Calculated properties

| compound | case | functional | remark | result |
|---|---|---|---|---|
| Pbcn HfO2 (110) slab in vacuum (4 cation layers) | 2 adsorbed H2O per face per 39 Å² surface unit cell, indices based on a 4.9 × 5.7 × 5.2 Å unit cell | r2SCAN+rVV10 | not checked against measurements | average metal–oxygen bond distance for surface O bonded to 3 cations 2.09 angstrom; average q_Bader of surface O bound to 3 cations -1.33 e; average bond length of surface OH bonded to 1 metal atom 1.99 angstrom; mean net Bader charge of OH attached to 1 cation at the surface -0.66 e; average bond length d_avg between surface OH and its 2 coordinating cations 2.14 angstrom; average Bader charge per surface OH group with 2 cation neighbors -0.69 e |
| free-standing ZrO2 slab (parent phase: polar orthorhombic Pca21, orientation: (011), cation layers: 8) | polar axis c, with 1 × (O added as a peroxide) on each face per 38 Å² cell, faces named by its polarization as cut | r2SCAN+rVV10 | not checked against measurements; the film left that phase as it relaxed, and what it became depends on the search | average M–O_3c bond length on the negative polar face 2.12 angstrom; average Bader charge of 3-fold cation-coordinated oxygen at the negatively polarized surface -1.30 e; mean bond length of peroxide O bound to 2 cations (at the polarization's negative face) 2.22 Å; mean Bader charge of peroxide O bound to 2 cations (at the polarization's negative face) -0.69 e |